amorphous InGaZnO4 with a low mass density of 4.75 g cm⁻³, Zn atom (bonded to 4 O at 1.89 to 2.05 Å) (the lower in coupling of 2 such), defect-free, melt-quenched sample 5; r2SCAN with semicore states (remark: such values missed their lab check; a learned potential made the glass); ⁶⁷Zn quadrupolar coupling constant C_Q -23.4 MHz